{"formula": "Mo on Cu's site in amorphous Cu50Zr50", "case": "mean over sites", "xc": "RPBE on r2SCAN geometries", "remark": "not checked against measurements; a learned potential made the glass; some hops end in hardly any well; only 1 site gave a value; sites were chosen for an easy hop of the host's atom", "barrier to hop into a neighbouring Cu vacancy [eV]": 0.30}